Calculated properties

Al4Rh (No. 87)
functional: PBEsol
ΔH_f: -0.41 eV atom⁻¹